Within B2GP-PLYP-D3(BJ)//ωB97X-D3(BJ), the process e⁻ + Pb(OH)2 → Pb(OH)⁻ + OH (DEA, gas phase) (remark: not checked against measurements) is found to have a thermochemical reaction threshold ΔE(0 K) of 2.68 eV. the process e⁻ + AlCl(OSiH3) → AlCl⁻ + SiH3O (DEA, gas phase) was studied in ωB97M-V//ωB97X-D3(BJ) (remark: not checked against measurements), where its thermochemical reaction threshold ΔE(0 K) equals 3.46 eV. SnF2(NH2)⁺ formation from gas-phase SnF3(NH2) (e⁻ + SnF3(NH2) → SnF2(NH2)⁺ + F + 2e⁻) was studied in r2SCAN-D4//ωB97X-D3(BJ) (remark: not checked against measurements; a structure keeps a stray imaginary mode), where its thermochemical reaction threshold ΔE(0 K) equals 13.46 eV. Within r2SCAN-D4//ωB97X-D3(BJ), the process e⁻ + PO(OH) → PO⁻ + OH (DEA, gas phase) (remark: not checked against measurements) is found to have a thermochemical reaction threshold ΔE(0 K) of 3.34 eV. Within r2SCAN-D4//ωB97X-D3(BJ), the gas-phase dissociative electron attachment e⁻ + IrCp(thf) → Ir(thf)⁻ (as loosely held pieces) + Cp (thf: tetrahydrofuran) (remark: not checked against measurements; a ground state's spin is unsure) is found to have a thermochemical reaction threshold ΔE(0 K) of 2.26 eV. Within r2SCAN-D4//ωB97X-D3(BJ), the gas-phase EI fragmentation pathway TaCl5(AsH3) + e⁻ → TaCl4(AsH3) + Cl⁺ + 2e⁻ (remark: not checked against measurements) is found to have a thermochemical reaction threshold ΔE(0 K) of 16.84 eV. the gas-phase dissociative electron attachment e⁻ + As(OMe)2 → As(OMe) + OCH3⁻ was studied in PBE0-D3(BJ)//ωB97X-D3(BJ) (remark: not checked against measurements), where its thermochemical reaction threshold ΔE(0 K) equals 1.50 eV. Within ωB97M-V//ωB97X-D3(BJ), the I⁻ + WI2⁺ ion-pair channel of gas-phase WI3 under electron impact (remark: not checked against measurements) is found to have a thermochemical reaction threshold ΔE(0 K) of 7.86 eV. Within PBE0-D3(BJ)//ωB97X-D3(BJ), the gas-phase ion-pair formation e⁻ + MePO3H2 → PO(OH)2⁻ + CH3⁺ + e⁻ (parent molecule: methylphosphonic acid) (remark: not checked against measurements) is found to have a thermochemical reaction threshold ΔE(0 K) of 11.63 eV. Within r2SCAN-D4//ωB97X-D3(BJ), dissociative electron capture by gaseous HfF2(OH) to give HfF(OH) + F⁻ (remark: not checked against measurements) is found to have a thermochemical reaction threshold ΔE(0 K) of 3.66 eV. CF2Cl⁺ formation from gas-phase CF2ClI (e⁻ + CF2ClI → CF2Cl⁺ + I + 2e⁻) was studied in PBE0-D3(BJ)//ωB97X-D3(BJ), where its thermochemical reaction threshold ΔE(0 K) equals 10.54 eV. the gas-phase dissociative ionization e⁻ + 1,2,4,5-C6H2F4 → C6H2F3⁺ (SMILES Fc1[c]cc(F)c(F)c1) + F + 2 e⁻ (parent molecule: 1,2,4,5-tetrafluorobenzene) was studied in r2SCAN-D4//ωB97X-D3(BJ), where its thermochemical reaction threshold ΔE(0 K) equals 14.21 eV. the gas-phase dissociative electron attachment e⁻ + HfCpBr2 → HfCpBr⁻ + Br was studied in r2SCAN-D4//ωB97X-D3(BJ) (remark: not checked against measurements), where its thermochemical reaction threshold ΔE(0 K) equals 4.00 eV. dissociative electron capture by gaseous GeBr2I to give GeBr2 + I⁻ was studied in r2SCAN-D4//ωB97X-D3(BJ) (remark: not checked against measurements), where its thermochemical reaction threshold ΔE(0 K) equals -1.93 eV. Co⁻ production from gas-phase CoF by electron attachment with F atom loss was studied in r2SCAN-D4//ωB97X-D3(BJ) (remark: not checked against measurements; a ground state's spin is unsure), where its thermochemical reaction threshold ΔE(0 K) equals 3.78 eV. the gas-phase dissociative ionization e⁻ + Rh(OAc)2 → Rh(OAc)⁺ + OAc + 2 e⁻ was studied in B2GP-PLYP-D3(BJ)//ωB97X-D3(BJ) (remark: not checked against measurements), where its thermochemical reaction threshold ΔE(0 K) equals 11.89 eV.